DFT results

the (10-13) Hf3 N4 Y2 surface (space group #164) was studied in r²SCAN, where its surface energy equals 1.45 J/m^2.

Within r2SCAN+rVV10, the (301) surface of La2InGe2 (space group P4/mbm) is found to have a surface energy of 1.07 J/m^2.

The (10-13) surface of KScMo2O8 (space group P-3m1) was studied in r2SCAN+rVV10, where its surface energy equals 0.48 J/m^2.

The (110) surface of ZnCN2 (space group I-42d) was studied in r2SCAN+rVV10, where its surface energy equals 0.53 J/m^2.

The (10-1) surface of TlBiF4 (space group P21/m) was studied in r²SCAN, where its surface energy equals 0.23 J/m^2.

Within r²SCAN, the (111) In3 Pt4 Sr2 surface (space group #64) is found to have a surface energy of 0.93 J/m^2.

the (012) C2 Ga1 V5 surface (space group #71) was studied in r2SCAN+rVV10, where its surface energy equals 3.04 J/m^2.

the (103) Be1 O2 Zn1 surface (space group #122) was studied in r²SCAN, where its surface energy equals 1.60 J/m^2.

The (010) surface of CrB-type LaGa (space group Cmcm) was studied in PBEsol, where its surface energy equals 0.61 J/m^2.

Within r2SCAN+rVV10, the (0001) Bi1 Sb2 Te3 surface (space group #164) is found to have a surface energy of 0.16 J/m^2.

the (102) Al2 Hg1 S4 surface (space group #82) was studied in r2SCAN+rVV10, where its surface energy equals 0.76 J/m^2.

Within r²SCAN, the (102) Ag2 Be1 Ge1 Se4 surface (space group #82) is found to have a surface energy of 0.43 J/m^2.

Within r²SCAN, the (0001) Ba3 P2 S8 surface (space group #164) is found to have a surface energy of 0.32 J/m^2.

the (102) Al2 Mg1 Te4 surface (space group #82) was studied in r2SCAN+rVV10, where its surface energy equals 0.57 J/m^2.

Within r2SCAN+rVV10, the (010) Li2 Se4 Sn1 Zn1 surface (space group #7) is found to have a surface energy of 0.39 J/m^2.

the (10-2) S1 Se2 Zr1 surface (space group #11) was studied in r2SCAN+rVV10, where its surface energy equals 0.31 J/m^2.